Simulation summary

r2SCAN shifted to the HSE06 gap gives CaIn2S4 (Cccm) a direct absorption onset at α = 1 μm⁻¹ of 3.28 eV, a computed E_onset − E_g of 0.17 eV, a direct absorption onset at α = 10 μm⁻¹ of 3.77 eV, an α at 589 nm (direct transitions only) of 0.00 per μm and an ideal solar conversion efficiency of a 0.5 micron thick PV cell without phonon-assisted absorption of 2.3 %.
r2SCAN+U shifted to the HSE06 gap predicts that FeAu2ScO6 (C2/c) has a refractive index in the long-wavelength limit of 2.48, a clamped-ion dielectric permittivity ε(∞) of 6.13, a RI at 589 nm of 2.67, a long-wavelength Δn of 0.528, a birefringence at 589 nm of 0.674 and a direct absorption onset at α = 1 μm⁻¹ of 2.56 eV.
r2SCAN+rVV10 gives C13H23ClO (P21) an electric field gradient (EFG) V_zz at oxygen nuclei of -17.5 ×10²¹ V/m², an asymmetry parameter η of the O EFG tensor of 0.88, an abs(C_Q) for O of 10.8 MHz, a max. NQR freq. (O) of 2.91 MHz, an electric field gradient (EFG) V_zz at chlorine nuclei of 31.4 ×10²¹ V/m² and an asymmetry parameter η of the Cl EFG tensor of 0.03.
r2SCAN predicts that ordered ZrSb0.25As0.5P0.25 (P-6m2) has an electric field gradient (EFG) V_zz at antimony nuclei of -3.10 ×10²¹ V/m², an asymmetry parameter η of the Sb EFG tensor of 0.00, an abs(C_Q) for Sb of 40.7 MHz, a max. NQR freq. (Sb) of 12.2 MHz, an electric field gradient (EFG) V_zz at arsenic nuclei of 2.09 ×10²¹ V/m² and an asymmetry parameter η of the As EFG tensor of 0.00.
r2SCAN+U gives BaV4O8 (C2/m) an elastic modulus c44 of 13.6 GPa, an elastic modulus c55 of 13.9 GPa, an elastic modulus c66 of 76.6 GPa, an elastic modulus c15 of 4.9 GPa, an elastic modulus c25 of -7.9 GPa and an elastic modulus c35 of -1.1 GPa.
r2SCAN+rVV10 predicts that YGaBr (P-3m1) has a 4d-projected local density of states at the Fermi level per eV per yttrium atom of 0.40, a 4s-projected local density of states at the Fermi level per eV per gallium atom of 0.008, a 4p-projected local density of states at the Fermi level per eV per gallium atom of 0.074 and a 4p-projected local density of states at the Fermi level per eV per bromine atom of 0.037.
r2SCAN+U+rVV10 predicts that Mg3MnCl8 (R-3m) has a pressure derivative of the band gap of -78.2 meV/GPa, a computed band gap volume deformation potential of 1.59 eV, a computed dE_g^dir/d ln V of 1.59 eV, a d ln M/d ln V of 0.01 and a bulk modulus of 20.3 GPa.
r2SCAN+rVV10 predicts that C14H12Cl2N2O (P-1) has a pressure derivative of the band gap of -57.7 meV/GPa, a computed band gap volume deformation potential of 0.71 eV, a computed dE_g^dir/d ln V of 1.05 eV and a bulk modulus of 12.2 GPa.